[DFT (PBEsol)] Co5Pd (R32), substitutional Ni on the Co site (Ni(Co)) (next to 9 Co and 3 Pd), 1-in-20 replacement: electronic density of states near the Fermi level (within about 0.4 eV) = 0.950 states/eV per atom, spin polarisation near the Fermi level = -61.71 %, net magnetic moment of the simulation cell (spin only) = 33.7 μB, maximum spin magnetic moment on a single atom = 1.706 μB
[HSE06@PBE] chalcopyrite BeSiAs2(1 1 0) surface, slab thickness = 11.3 Å: E_vac − E_CBM = 4.45 eV
[WC] VBr3, two-dimensional crystal: maximum spin magnetic moment on a single atom = 1.876 μB
[AM05] W (Im-3m), (111) surface, 21.1 Å film: WF = 4.15 eV; vs lab value: work function 4.47 eV (single crystal, (111) face, clean surface)